Calculated properties

- InGaZnO$_{4}$ in the amorphous state, O atom (bonded to 1 In, 1 Ga and 2 Zn; 2.92 Å from the defect) at interstitial H (charge -1; as a hydroxyl; nearest metals Zn at 2.4 Å, Zn at 2.4 Å, Zn at 2.5 Å, In at 2.7 Å and Ga at 2.8 Å): r2SCAN meta-GGA (remark: not checked against measurements; a learned potential made the glass; metals trap two of the electrons, and in HSE06 such forms are almost never as stable as charge +1; includes a lasting rearrangement of the glass; without the cell's charged background, about 0.2 eV higher per unit of positive charge; with the core hole its sign may differ) O 1s BE shift (initial state only) vs. mean O BE of the defect-free film -0.26 eV, initial-state oxygen 1s core-electron binding energy minus that of the same atom without the defect -0.04 eV